r2SCAN run on reduced-density amorphous InGaZnO4 (ρ = 5.24 g cm⁻³), O atom (bonded to 2 Ga and 1 Zn; 2.80 Å from the defect) at an O vacancy (charge +2; the missing O was bonded to 2 In and 1 Zn; nearest metals In at 2.0 Å, In at 2.1 Å, Zn at 2.3 Å, Ga at 3.1 Å and Zn at 3.2 Å) (remark: such values missed their lab check; a learned potential made the glass; includes a lasting rearrangement of the glass; the sign means little, as η is near 1) finished: ¹⁷O quadrupolar coupling constant C_Q = -2.93 MHz, quadrupolar asymmetry = 0.96